Computed values

[r2SCAN+rVV10] short-circuited stack of SrO-terminated SrRuO3(001) bottom electrode, tetragonal P4mm BaTiO3 (001) film and Ir(001) top electrode, 17 cation planes thick, ending in TiO2, cubic perovskite SrRuO3 and fcc Ir strained to fit the film, abrupt single-domain model (remark: not checked against measurements): lower principal strain of the bottom electrode to fit the film (positive if tensile) = 1.2 %, higher principal strain of the bottom electrode to fit the film (positive if tensile) = 1.2 %, lower principal strain of the top electrode to fit the film (positive if tensile) = 3.1 %, higher principal strain of the top electrode to fit the film (positive if tensile) = 3.1 %
[r2SCAN+rVV10] a shorted capacitor of wurtzite AlN (0001) on Pt(111) and under Ti-ended TiN(111), 8 cation planes thick, fcc Pt and rock-salt TiN strained to fit the film, abrupt single-domain model (remark: not checked against measurements): lower principal strain of the bottom electrode to fit the film (positive if tensile) = -3.5 %, higher principal strain of the bottom electrode to fit the film (positive if tensile) = -3.5 %, lower principal strain of the top electrode to fit the film (positive if tensile) = 3.9 %, higher principal strain of the top electrode to fit the film (positive if tensile) = 3.9 %